r2SCAN+rVV10 gives an N atom (bonded to N, and to Hf of the surface) of intact adsorbed N2O on HfO2 (amorphous, 6.7 surface OH per nm²) (surface coverage 0.84 nm⁻²) (remark: one small patch, and a learned potential made the glass) a d(N–N) of 1.13 angstrom, an adsorbate–substrate bond distance d(N–Hf) of 2.83 angstrom and a Δz above the uppermost heavy atom of the adsorbate-free surface of -1.3 angstrom.